When the gas-phase dissociation SiEt2 → SiEt + C2H5 is calculated with PBE0-D3(BJ)//ωB97X-D3(BJ) (remark: not checked against measurements), the energy required to break the bond at T = 0 K is 2.85 eV.

When the gas-phase dissociation RhCp(cod) → Rh(cod) + Cp (cod: 1,5-cyclooctadiene) is calculated with B2GP-PLYP-D3(BJ)//ωB97X-D3(BJ) (remark: not checked against measurements), the energy required to break the bond at T = 0 K is 4.31 eV.

We ran r2SCAN-D4//ωB97X-D3(BJ) on the gas-phase dissociation GaMe2(GeH3) → GaMe(GeH3) + CH3 (remark: not checked against measurements) and found that its energy required to break the bond at T = 0 K is 2.89 eV.

We ran B2GP-PLYP-D3(BJ)//ωB97X-D3(BJ) on the gas-phase dissociation dmap → (CH3)2NCH2CHCH3 + O (parent molecule: 1-dimethylamino-2-propoxyl radical) (remark: not checked against measurements) and found that its energy required to break the bond at T = 0 K is 3.84 eV.

When SiH(NSi2H6) → SiH + NSi2H6 (gas phase) is calculated with CCSD(T)//ωB97X-D3(BJ) (remark: not checked against measurements), the energy required to break the bond at T = 0 K is 4.69 eV.

We ran B2GP-PLYP-D3(BJ)//ωB97X-D3(BJ) on Zr(SiH3)Cl3 → ZrCl3 + SiH3 (gas phase) (remark: not checked against measurements) and found that its energy required to break the bond at T = 0 K is 2.42 eV.

We ran CCSD(T)//ωB97X-D3(BJ) on the reaction ZrBr3(g) → ZrBr2(g) + Br(g) (remark: not checked against measurements) and found that its energy required to break the bond at T = 0 K is 4.57 eV.

We ran CCSD(T)//ωB97X-D3(BJ) on the gas-phase dissociation IrH2Cl → IrH2 + Cl (remark: not checked against measurements) and found that its energy required to break the bond at T = 0 K is 3.38 eV.

When the gas-phase dissociation Sb(OEt)2 → Sb(OEt) + OEt is calculated with PBE0-D3(BJ)//ωB97X-D3(BJ) (remark: not checked against measurements; a structure keeps a stray imaginary mode), the energy required to break the bond at T = 0 K is 2.68 eV.

When the reaction COF2(g) → FCO(g) + F(g) is calculated with CCSD(T)//ωB97X-D3(BJ) (remark: not checked against measurements), the energy required to break the bond at T = 0 K is 5.18 eV.

When the gas-phase dissociation RhCp(SMe2) → RhCp + Me2S is calculated with r2SCAN-D4//ωB97X-D3(BJ) (remark: not checked against measurements; a ground state's spin is unsure), the energy required to break the bond at T = 0 K is 1.56 eV.

We ran ωB97M-V//ωB97X-D3(BJ) on the Sb + O dissociation channel of the isolated SbO molecule (remark: not checked against measurements) and found that its energy required to break the bond at T = 0 K is 4.10 eV.

When the reaction WCl2Br2(g) → WCl2Br(g) + Br(g) is calculated with B2GP-PLYP-D3(BJ)//ωB97X-D3(BJ) (remark: not checked against measurements), the energy required to break the bond at T = 0 K is 3.40 eV.

When the reaction GeCl2(PH3)(g) → GeCl(PH3)(g) + Cl(g) is calculated with B2GP-PLYP-D3(BJ)//ωB97X-D3(BJ) (remark: not checked against measurements), the energy required to break the bond at T = 0 K is 3.89 eV.

We ran B2GP-PLYP-D3(BJ)//ωB97X-D3(BJ) on the gas-phase dissociation SiMe3(NiPr2) → SiMe2(NiPr2) + CH3 (remark: not checked against measurements) and found that its energy required to break the bond at T = 0 K is 3.76 eV.

When the reaction CH2ClCH2Cl(g) → CH2ClCHCl(g) + H(g) (parent molecule: 1,2-dichloroethane) is calculated with PBE0-D3(BJ)//ωB97X-D3(BJ) (remark: not checked against measurements), the energy required to break the bond at T = 0 K is 3.93 eV.

We ran B2GP-PLYP-D3(BJ)//ωB97X-D3(BJ) on the reaction IrFCl2(g) → IrCl2(g) + F(g) (remark: not checked against measurements) and found that its energy required to break the bond at T = 0 K is 3.18 eV.

We ran CCSD(T)//ωB97X-D3(BJ) on the gas-phase dissociation TeH(iPr) → Te(iPr) + H (remark: not checked against measurements; a structure keeps a stray imaginary mode) and found that its energy required to break the bond at T = 0 K is 2.71 eV.

We ran PBE0-D3(BJ)//ωB97X-D3(BJ) on the gas-phase dissociation PhCOOH → C7H5O (SMILES O=[C]c1ccccc1) + OH (parent molecule: benzoic acid) (remark: not checked against measurements) and found that its energy required to break the bond at T = 0 K is 4.61 eV.

We ran ωB97M-V//ωB97X-D3(BJ) on the reaction OsBr4(g) → OsBr3(g) + Br(g) (remark: not checked against measurements; a ground state's spin is unsure) and found that its energy required to break the bond at T = 0 K is 2.37 eV.

We ran ωB97M-V//ωB97X-D3(BJ) on the reaction TaBr2(g) → TaBr(g) + Br(g) (remark: not checked against measurements; includes a large, rough spin-orbit shift; a ground state's spin is unsure) and found that its energy required to break the bond at T = 0 K is 4.20 eV.

We ran ωB97M-V//ωB97X-D3(BJ) on the gas-phase dissociation C2F3Cl → CF2CCl + F (parent molecule: chlorotrifluoroethylene) (remark: not checked against measurements) and found that its energy required to break the bond at T = 0 K is 5.11 eV.

When the gas-phase dissociation SiH3(dmp) → SiH2(dmp) + H (dmp: 3-dimethylaminopropyl) is calculated with PBE0-D3(BJ)//ωB97X-D3(BJ) (remark: not checked against measurements), the energy required to break the bond at T = 0 K is 3.61 eV.

We ran CCSD(T)//ωB97X-D3(BJ) on the reaction WClBr(g) → WBr(g) + Cl(g) (remark: not checked against measurements; a ground state's spin is unsure) and found that its energy required to break the bond at T = 0 K is 4.48 eV.

When the gas-phase dissociation MePO3H2 → CH2P(O)(OH)2 + H (parent molecule: methylphosphonic acid) is calculated with PBE0-D3(BJ)//ωB97X-D3(BJ) (remark: not checked against measurements), the energy required to break the bond at T = 0 K is 4.28 eV.

When Mn(OH)(CO)3 → Mn(CO)3 + OH (gas phase) is calculated with ωB97M-V//ωB97X-D3(BJ) (remark: not checked against measurements; the double hybrid and the other functionals disagree), the energy required to break the bond at T = 0 K is 4.18 eV.

When the gas-phase dissociation Ti(OMe)4 → Ti(OMe)3 + OCH3 is calculated with B2GP-PLYP-D3(BJ)//ωB97X-D3(BJ) (remark: not checked against measurements), the energy required to break the bond at T = 0 K is 4.12 eV.

When the gas-phase dissociation InMe3(py) → InMe3 + pyridine (py: pyridine) is calculated with PBE0-D3(BJ)//ωB97X-D3(BJ) (remark: not checked against measurements), the energy required to break the bond at T = 0 K is 0.70 eV.

We ran PBE0-D3(BJ)//ωB97X-D3(BJ) on Ni(C2H4)(CO)2 → Ni(C2H4)(CO) + CO (gas phase) (remark: not checked against measurements) and found that its energy required to break the bond at T = 0 K is 1.68 eV.

We ran B2GP-PLYP-D3(BJ)//ωB97X-D3(BJ) on the reaction InF3(g) → InF2(g) + F(g) (remark: not checked against measurements) and found that its energy required to break the bond at T = 0 K is 4.30 eV.

When the gas-phase dissociation La(SiH3)Cl2 → La(SiH3)Cl + Cl is calculated with PBE0-D3(BJ)//ωB97X-D3(BJ) (remark: not checked against measurements), the energy required to break the bond at T = 0 K is 5.24 eV.

When the gas-phase dissociation RuI3 → RuI2 + I is calculated with ωB97M-V//ωB97X-D3(BJ) (remark: not checked against measurements), the energy required to break the bond at T = 0 K is 1.35 eV.